r2SCAN + T-matrix and Boltzmann transport run on diamond cubic Si, Znᵢ defect, charge +1, 1 unpaired electron, no free-carrier scattering (remark: this method missed its lab check on dopants that give free carriers; leaves out scattering by the defect's spin or reorientation) finished: threshold defect concentration (lowering the lattice thermal conductivity at 300 K by 10%) = 3.7e+18 cm⁻³, threshold defect concentration (lowering the lattice thermal conductivity at 300 K by 50%) = 8.3e+19 cm⁻³
r2SCAN + Boltzmann transport with a constant relaxation time run on monoclinic MoTe₂ (P2₁/m, #11), r2SCAN structure, axes b < a < c (remark: this method missed its lab check on Hall coefficients for a constant mean free path; without dispersion, so weakly bound layers or chains may lie too far apart; so anisotropic that a polycrystal's value can lie far from the mean) finished: ordinary weak-field Hall coefficient at 295 K (negative if electron-like) (averaged over directions) = -95.6 ×10⁻¹⁰ m³/C
transition-state theory on rev-vdW-DF2//r2SCAN+rVV10 run on clean ruthenium (0001) surface, reaction HfCp(NMe2)3 → Hf(C5H5)(NMe2)2* + NMe2* (HfCp(NMe2)3 = (cyclopentadienyl)tris(dimethylamido)hafnium) at a full inhibitor layer of ethanethiol (bound by EtSH → C2H5S* + ½ H2; 6.3 per nm²), 1.57 nm² cell, gas at 10 Pa (remark: not checked against measurements; from a constrained structure, not a true saddle; with estimated vibrations) finished: log10 of the rate constant of the reaction from the adsorbed state in s⁻¹ (250 °C) = -48.7
r²SCAN run on added nitrogen atom in amorphous Ta₃₆Si₁₄N₅₀, in one cell, at the highest saddle of the easiest endless path, with nearby atoms Si 1.66, Ta 2.03, Ta 2.05 Å away, without zero-point energy (remark: not checked against measurements; a cell of the glass isn't fully settled; exchange with the host's own atoms wasn't searched, and may be easier; for H in metallic glasses such barriers are mostly above the measured ones; a learned potential made the glass) finished: activation energy of permeation (per atom, from N2 gas) = 0.85 eV, activation energy of diffusion = 2.82 eV
PBEsol ΔSCF on r2SCAN+rVV10 geometries run on α-cristobalite SiO₂ (101) with silanol number αOH = 4.9 nm⁻² (single silanols), F atom (in F4P; bonded to P; F-P 1.55 Å; one of 2 alike) of reacted PF5 (split into F4HOP (with OH from the slab, with no bond to the surface) and F (on Si)), coverage 0.61 per nm² (remark: not checked against measurements; other products may be lower) finished: core-level F 1s binding-energy shift (relative to F bonded to P in gaseous PF5, the mean over its unlike such atoms) = -1.19 eV
LAK on r2SCAN geometries run on amorphous indium gallium zinc oxide with an atomic ratio of In:Ga:Zn = 2:1:1, In atom (bonded to 5 O; to 6 O without the defect; 2.19 Å from the defect) at an O vacancy (charge 0; the missing O was bonded to 3 In and 1 Zn; nearest metals Zn at 1.8 Å, In at 1.9 Å, In at 2.1 Å, In at 2.2 Å and In at 3.6 Å) (remark: such values missed their lab check, which had only other elements; a learned potential made the glass; includes a lasting rearrangement of the glass) finished: quadrupole coupling C_Q of ¹¹⁵In = 158 MHz
harmonic transition-state theory on rev-vdW-DF2 run on the reaction RhH(PF3)* → Rh(PF3)* + H* on Rh(111) (remark: this method missed its lab check on barriers; a ligand is bound by another atom than usual) finished: log10 of the forward rate constant in s⁻¹ (200 °C) = 11.4, log10 of the forward rate constant in s⁻¹ (300 °C) = 11.8, log10 of the forward rate constant in s⁻¹ (400 °C) = 12.1
r2SCAN-D4//ωB97X-D3(BJ) run on gas-phase electron–NbF₂Cl₃ collision process yielding the NbFCl₃⁺ fragment ion, a neutral F atom and 2 free electrons (remark: not checked against measurements) finished: thermochemical threshold energy at 0 K = 12.68 eV
rev-vdW-DF2 run on SiClN(C(CH₃)(NCH₃))(CH₃)* → Me-amd* + SiCl* on the Ru/Si-terminated (110) surface of CsCl-type RuSi, Me-amd: N,N'-dimethylacetamidinate finished: N-Si distance in the transition state (breaking bond) = 2.70 Å, magnitude of the transition state's imaginary frequency (rigid slab) = 65 cm-1, net Bader charge on the adsorbate in the transition state = -0.27 e, zero-point correction to the forward barrier = -0.02 eV
r2SCAN+rVV10//rev-vdW-DF2 run on Cl-elimination step cyclo[C(CH₂CH₃)(SiCl₃)CHCHCHCH]* → cyclo[C(CH₂CH₃)(SiCl₂)CHCHCHCH]* + Cl* on a NiSi(111) slab with Ni/Si termination (remark: the same calculation in rev-vdW-DF2 missed its lab check) finished: activation barrier from the adsorbed reactant = 1.43 eV, energy of the transition state relative to the gas-phase reactant = -0.65 eV
RPBE run on interfacial Th in the Ir(111)/Ta-TaN(0001) coincidence interface (Ta-terminated TaN, WC structure type), one solute atom per 1.02 nm², matched at 16:13 surface cells, rotated by 13.9°, TaN strained by 2.7% and 2.7% (remark: the same calculation in r2SCAN missed its lab check; an idealized interface, with no sites tried inside the TaN; the conductor would break within itself first) finished: Rice-Wang change in the work of separation per solute atom (negative if embrittling) (solute on the Ir fracture surface) = -3.21 eV
RPBE ΔSCF on r2SCAN+rVV10 geometries run on pristine NiAl (110) facet, surface Al atom (bonded to 6 Ni and Al, and to N of the adsorbate; 0.3 Å above the adsorbate-free surface's top heavy atom; one of 2 alike) beside intact adsorbed Sn(NMe2)4, coverage 1.08 per nm² (remark: its lab check passed, but had no case like this; partly dissociated, with a bond stretched by over 18%) finished: core-level Al 2p3/2 binding-energy shift (relative to the substrate's own line) = 0.22 eV